Calculated properties

With r²SCAN, we obtain for CuAgCoBr4 [I-4] (remark: without LO-TO splitting) a highest phonon wavenumber at q = 0 (without LO–TO splitting) of 233 cm-1. With PBEsol, we obtain for W2Ru5Cu [#38] an electronic DOS in a window of about ±0.2 eV centered on the Fermi energy of 0.793 states/eV per atom, a modulus of rigidity (Hill average) of 154.8 GPa, an isotropic Young's modulus in the Voigt–Reuss–Hill (VRH) scheme of 399.9 GPa, a Poisson's ratio (Voigt–Reuss–Hill average) of 0.292, a vL (polycrystal) of 6.081 km s⁻¹ and an aggregate shear-wave velocity VS of 3.296 km s⁻¹. With HSE06, we obtain for CuAg [P-3m1] (remark: doubtful: it includes the strain energy of another functional's geometry) a heat of formation of 0.11 eV per atom. Calculations on HfTe [#62] with optB88-vdW yield an electronic DOS in a window of about ±0.4 eV centered on the Fermi energy of 0.419 states/eV per atom and an ω_max(Γ) of the simulation cell of 168.7 cm-1. Calculations on BaAu2SnS2Se2 [#5] with BEEF-vdW yield a heat of formation of -0.78 eV per atom. Calculations on CsMg4P3 [P4/mmm] with PBEsol yield a bulk modulus B0 of 32 GPa. Calculations on ScIn2N3 [Imm2] with vdW-DF-C09 yield a heat of formation of -0.83 eV per atom. Calculations on ordered BaS0.5Se0.5 [#166] with N12-SX yield a calculated lowest direct band-gap energy E_dir of 3.226 eV. Calculations on GdSiO [#12] with HSE06 yield a heat of formation of -2.19 eV per atom. Calculations on zinc-blende ZnSe [F-43m] (+3.38% shear strain between [110] and [001]) with sX-LDA yield a calculated Eg of 2.18 eV. Experimentally, unstrained ZnSe (zincblende, F-43m) has a band gap of 2.67 eV. Calculations on La2AlInO6 [#148] with HSE06 yield a calculated Eg of 5.93 eV. With rVV10, we obtain for InGa3Te3S [#156] (at 1 GPa) a lowest zone-center optical phonon frequency (negative if imaginary) of 20.68 cm-1. Calculations on Sr2ZnSbAs [#36] with PBEsol yield a lowest zone-center optical phonon frequency (negative if imaginary) of 43.67 cm-1, a κl,avg (300 K) of 1.341 W m-1 K-1 and an average lattice thermal conductivity of the isotopically pure crystal at 300 K of 1.349 W m-1 K-1. Calculations on MgYAlGe2 [#156] with PBEsol yield an electronic DOS in a window of about ±0.2 eV centered on the Fermi energy of 0.175 states/eV per atom, an isotropically averaged Drude plasma energy of 2.520 eV, an ab-plane unscreened plasma frequency of 2.712 eV, an orientation-averaged ρλ product of 42.89 10⁻¹⁶ Ω m² and a basal-plane ρλ of 35.32 10⁻¹⁶ Ω m². Calculations on cinnabar (HgS) (-4.5% biaxial strain in the (10-10) plane, other dimensions held) with MACE-MPA-0+D3(BJ) (machine-learned potential) yield an E_strain of 25.78 meV/atom and a direction-averaged in-plane stress σip (positive for tension) of -4.435 GPa. With PET-MAD-S 1.6 (machine-learned potential), we obtain for Cu2CdGeSSe3 [#8] a lowest zone-center optical phonon frequency (negative if imaginary) of 48.36 cm-1.